First-principles data

Calculations on a Fe-on-Rh substitution (Fe_{Rh}) in full-Heusler Ga2RhLi (1 of 8 replaced) with HISS yield a near-Fermi-level density of states (DOS, window half-width ≈ 0.4 eV) of 0.283 states/eV per atom, a spin polarization near EF of -2.80 % and a largest atomic spin magnetic moment of 2.823 Bohr magnetons.
With r²SCAN, we obtain for a vanadium-on-Nb substitution in Pd2Nb in Immm (1 of 9 replaced) a near-Fermi-level density of states (DOS, window half-width ≈ 0.4 eV) of 0.629 states/eV per atom.
Calculations on GaPt5P in P4/mmm with HSE yield a near-Fermi-level density of states (DOS, window half-width ≈ 0.4 eV) of 0.130 states/eV per atom.
Calculations on a Mn-on-vanadium substitution (Mn_{V}) (next to 3 C and 3 N) in V2Zr4C3N3 in P3m1 (1 of 6 replaced) with r²SCAN (remark: doubtful) yield a near-Fermi-level density of states (DOS, window half-width ≈ 0.4 eV) of 0.326 states/eV per atom, a spin polarization near EF of 11.81 %, a net spin magnetization integrated over the cell of 1.774 Bohr magnetons and a largest atomic spin magnetic moment of 2.768 Bohr magnetons.
With HSE, we obtain for an Al-on-Ga substitution (Al_{Ga}) in GaCo2Zr5 in I4/mcm (1 of 4 replaced) a near-Fermi-level density of states (DOS, window half-width ≈ 0.4 eV) of 0.659 states/eV per atom.
With GGA-PBEsol, we obtain for a Ti-on-Sc substitution (Ti_{Sc}) (8-fold site) in InZn2Sc3 in P4/mmm (1 of 12 replaced) a near-Fermi-level density of states (DOS, window half-width ≈ 0.4 eV) of 0.761 states/eV per atom and a largest atomic spin magnetic moment of 0.117 Bohr magnetons.
With r2SCAN+D3(BJ), we obtain for La8GeSe4S3 in R-3m a near-Fermi-level density of states (DOS, window half-width ≈ 0.4 eV) of 0.479 states/eV per atom.
With r²SCAN, we obtain for AlV3 in P4/mmm a near-Fermi-level density of states (DOS, window half-width ≈ 0.4 eV) of 0.803 states/eV per atom.
Calculations on a neutral Hf-on-Sc antisite in Sc2HfB6 in P6/mmm (27-atom cell) with HSE yield a near-Fermi-level density of states (DOS, window half-width ≈ 0.4 eV) of 0.188 states/eV per atom.
With r²SCAN, we obtain for a Sb-on-Sn substitution (Sb_{Sn}) in SnPd5P in P4/mmm (1 of 4 replaced) a near-Fermi-level density of states (DOS, window half-width ≈ 0.4 eV) of 0.417 states/eV per atom.
Calculations on beta-MoB2 with SOGGA11 yield a near-Fermi-level density of states (DOS, window half-width ≈ 0.4 eV) of 0.294 states/eV per atom.
Calculations on AlAu5Pd6 in Immm with GGA-PBEsol yield a near-Fermi-level density of states (DOS, window half-width ≈ 0.4 eV) of 0.505 states/eV per atom, a G_Hill of 39.04 GPa, a VRH Young's modulus of 109.4 GPa, a ν_VRH of 0.401, an isotropic aggregate VP of 4.003 km/s and a speed of sound (shear waves, polycrystal) of 1.627 km/s.